First-principles data

crystal & symmetry & system & method & remark & result \\
\hline
CHC adlayer on the W(110) surface & - & simulation cell of 1.14 nm² in the surface plane & optB88-vdW//rev-vdW-DF2 & a forced packing, past saturation & integral formation energy per adsorbate at 7.9 nm⁻², CH$_4$(g)/H$_2$(g) references 1.80 eV \\
bare Ru(0001) slab & - & reaction Ru(tmm)(CO)3 → Ru(tmm)(CO)3* (between the inhibitors; Ru(tmm)(CO)3 = tricarbonyl(trimethylenemethane)ruthenium) at a full inhibitor layer of benzaldehyde (bound by benzaldehyde → C7H5O* + ½ H2; 2.5 per nm²), less one molecule per cell,, 1.57 nm² supercell, gas pressure 10 Pa & transition-state theory on optB88-vdW//r2SCAN+rVV10 & not checked against measurements; from a constrained structure, not a true saddle; the inhibitors move aside, over an unknown barrier; the top may be a constrained point on the way into the layer; with estimated vibrations & log10 of the rate constant from the adsorbed state in s⁻¹ at 250 °C 6.6 \\
gaseous HfCl2 & - & name: hafnium dichloride & ωB97X-D3(BJ) & - & center-to-ligand Hf-Cl separation 2.325 Å; chlorine–hafnium–chlorine angle 166 deg \\
amorphous In-Ga-Zn oxide (In:Ga:Zn = 1:4:1) & - & Ga atom (bonded to 4 O; 3.18 Å from the defect) at interstitial H (charge -1; as a hydroxyl; nearest metals Ga at 2.4 Å, Zn at 2.6 Å, In at 2.8 Å, In at 2.9 Å and Ga at 3.2 Å) & HSE06 on r2SCAN geometries & such values missed their lab check; a learned potential made the glass; metals trap two of the electrons, and in HSE06 such forms are almost never as stable as charge +1; the sign means little, as η is near 1 & NQCC C_Q for Ga-71 12.7 MHz \\
gaseous SnH(NH2)3⁺ & - & doublet, cation of: triamidohydridotin & ωB97X-D3(BJ) & - & zero-point energy 2.227 eV \\
amorphous 1:3:2 indium-gallium-zinc oxide & - & O atom (bonded to 2 Ga and 1 Zn; 3.80 Å from the defect) at interstitial H (charge -1; as a hydroxyl; nearest metals Ga at 2.3 Å, Zn at 2.6 Å, Ga at 2.7 Å, Zn at 2.9 Å and Zn at 3.3 Å) & r2SCAN & not checked against measurements; a learned potential made the glass; metals trap two of the electrons, and in HSE06 such forms are almost never as stable as charge +1; without the cell's charged background, about 0.2 eV higher per unit of positive charge; with the core hole its sign may differ & ΔE$_B$(O 1s, initial state) with respect to the pristine-film O average 0.08 eV; defect-induced initial-state shift in the O 1s binding energy of the same atom 0.06 eV \\
the reaction Hf(N(CH3)2)2(NH)* → Hf(HN(CH3)2)(N(CH3)2)N* on Hf/N-terminated HfN(100) & - & - & rev-vdW-DF2 & the program warned about an electronic state & r(N···H) of the scissile bond in the transition structure 1.36 Å; d$_{TS}$(N-H), forming bond 1.34 Å; abs(ν$_{imag}$) at the TS, rigid slab 1490 cm⁻¹; net adsorbate charge at the transition state from Bader analysis -0.57 e; ZPE difference between transition state and initial state -0.08 eV \\
LaRhIn & P$\bar{6}$2m, no. 189 & r²SCAN geometry & PBEsol & - & average carrier speed at the Fermi level 3.53 ×10⁵ m/s \\
the aqueous oxidation of the Si-Si bond of SiH2(OH)-SiH3 (a cluster model of silicon) by peracetic acid & - & 3 further explicit waters, etchant at 1 mol/L, multistep oxidation & PBE0-D3(BJ)/SMD//B3LYP-D4 & this method missed its lab check & effective activation Gibbs energy at 25 °C (maximum rise above the lowest preceding minimum, reactants included) 74.0 kJ/mol; lg(k/s⁻¹) per bond from Eyring theory at 25 °C and c(etchant) = 1 mol/L -0.2 \\
amorphous 1:3:6 indium-gallium-zinc oxide & - & Ga atom (bonded to 4 O; 2.58 Å from the defect) at interstitial H (charge +1; as a hydroxyl; nearest metals Zn at 2.2 Å, Zn at 2.4 Å, Zn at 2.4 Å, Ga at 2.6 Å and Zn at 2.8 Å) & r2SCAN & such values missed their lab check; a learned potential made the glass; includes a lasting rearrangement of the glass & NQCC C_Q for Ga-71 -15.8 MHz; quadrupolar asymmetry 0.79 \\
copper (Cu) & - & indium-vacancy complex, lowest-energy state along the hop path & RPBE & the same calculation in PBEsol missed its lab check & algebraically smallest eigenvalue of P$_{ij}$, the elastic dipole tensor (positive if the crystal expands) 2.7 eV; P$_2$, elastic dipole tensor eigenvalue with P$_1$ ≤ P$_2$ ≤ P$_3$ (positive for expansion) 4.9 eV; largest principal value of the elastic dipole tensor (positive for lattice expansion) 5.7 eV \\
CH2 adsorbed on amorphous SiO2 with 4.1 OH per nm² & - & coverage 0.69 per nm², intact & r2SCAN+rVV10 & this method missed its lab check; one small patch, and a learned potential made the glass; the surface is metastable, as it has a lower form; at best metastable, as a reacted form is lower in r2SCAN+rVV10 & adsorption energy (negative if bound) -0.16 eV \\
hydroxylated m-ZrO$_2$($\bar{1}$11) surface (4.5 bridging OH/nm²) & - & trichloro(cyclopentadienyl)hafnium adsorbed, lateral cell area: 1.33 nm² & r2SCAN+rVV10 & not checked against measurements; includes a rearrangement of the surface & molecular E$_{ads}$, negative for exothermic adsorption -2.94 eV \\
GaAs (F-43m) with Se replacing 1.56% of the As atoms (3.4×10²⁰ cm⁻³) & - & periodic charge-neutral doping, pristine r2SCAN lattice constants, SOC not included & LAK on r2SCAN geometries & the same calculation in HSE06 missed its lab check; the sampled k-points may miss some valleys & Fermi energy E$_F$ above the valence-band maximum (VBM) 1.888 eV; optical band gap widening 0.517 eV; electron optical effective mass 0.196 m0; plasma energy E$_p$ without background dielectric screening 1.56 eV \\
amorphous 4:1:1 indium-gallium-zinc oxide & - & O atom (bonded to 4 In; 2.75 Å from the defect) at an O vacancy holding one H (charge +1; as H on metal; the missing O was bonded to 3 In and 1 Ga; nearest metals In at 2.1 Å, Ga at 2.2 Å, In at 2.3 Å, In at 2.7 Å and Zn at 3.0 Å) & LAK on r2SCAN geometries & such values missed their lab check; a learned potential made the glass & ¹⁷O NMR quadrupolar coupling parameter C_Q 2.95 MHz \\
ordered In$_{0.125}$Al$_{0.875}$N & Cm, no. 8 & beryllium substituting for aluminum, ordered-alloy cell, site 4b, N coordination number 4, mean interatomic distance to these N atoms 1.89 Å & HSE06 & a further charge may be stable; not checked against measurements & highest stable charge q 0.00 e; minimum stable charge state -1 e \\
isolated V adatom on free-standing graphene containing a Stone-Wales defect & - & - & HSE06+rVV10 on r2SCAN+rVV10 geometries & not checked against measurements; assumes that the spin changes freely & trans-sheet penetration energy barrier measured from the as-landed position 3.54 eV \\
diamond cubic Si & Fd-3m & Ag on Si's site, charge 0, spin 1/2, about Cs symmetry, nucleus: Si with 4 Si at 2.35 to 2.37 Å, 2.35 Å from the atom with the most spin, mean of 2 alike & HSE06 & not the lowest state that a search found; not HSE06's ground state; may be spin-contaminated; sensitive to the k-mesh; rough, as it's sensitive to the k-mesh; the isotropic part lacks core polarization & ²⁹Si isotropic hyperfine coupling constant 18.1 MHz; ²⁹Si anisotropic hyperfine parameter b (with A∥ = a + 2b) 3.13 MHz \\
amorphous 2:2:1 indium-gallium-zinc oxide & - & Ga atom (bonded to 4 O at 1.84 to 1.85 Å), quenched sample no. 4, free of defects & LAK on r2SCAN geometries & such values missed their lab check; a learned potential made the glass & NQCC C_Q for Ga-71 -12.8 MHz \\
Mo_5 cluster adsorbed on Co(0001) & - & - & RPBE & the same calculation in r2SCAN+rVV10 missed its lab check; reactions weren't searched for, so a lower one may exist & energy of the surface-bond-breaking configuration relative to the lowest-energy intact configuration -0.28 eV \\
CC(O)CCO_ad → 2 CCO_ad on Mo(321) & - & - & rev-vdW-DF2 & not checked against measurements & ΔE$_r$ (each adsorbed species calculated separately) -0.33 eV \\
clean Si(001)-2×1, with one Sb atom in the nearest like top site that isn't bonded to the site & - & reaction GeH4(g) → GeH3* + H* (dissociative adsorption) at the two atoms of one dimer (bare Si and bare Si), 2.36 nm² cell & r2SCAN+rVV10 & this method missed its lab check on barriers & transition-state energy relative to the adsorbed state 0.33 eV; ΔE$_{TS}$ with reactants at infinite separation as reference -0.08 eV; reverse reaction barrier 2.38 eV \\
the first transition state in the aqueous cleavage of the Si-O bond of Si(OH)3-OAs(OH)2 (a cluster model of arsenic-doped oxide) by F⁻ & - & 3 further explicit waters, etchant at 1 mol/L, associative path; at this point: Si-F forms & ωB97M-V/SMD//B3LYP-D4 & - & Si-O Wiberg bond order (bond to the leaving group) 0.70; central Si atomic charge (IAO) 1.89 e; IAO partial charge of the leaving oxygen atom -0.96 e; forming-bond Si–F Wiberg index 0.23 \\
electron-impact cracking of MoCl$_3$Br gas to MoCl$_3$⁺ + Br + 2e⁻ & - & - & ωB97M-V//ωB97X-D3(BJ) & not checked against measurements & 0 K thermochemical limit for the reaction 11.72 eV \\